Computed values

compound; space group; method; volume [Å³/atom]
Ba2BeAs2; Pnnm; r²SCAN; 33.1
NaCoF₄; P1, no. 1; r2SCAN+U; 12.7